Formula, Space group, Method, Result
Al3PAsSb, "P3m1, trigonal", DFT-r2SCAN, computed band gap 0.83 eV
HfW2N2, Immm, PET-MAD-S 1.6 (machine-learned potential), volume 12.0 Å³/atom